DFT results

Within r²SCAN+U, NiCeCl₆ [R-3] is found to have an average volume per atom of 25.3 A^3/atom.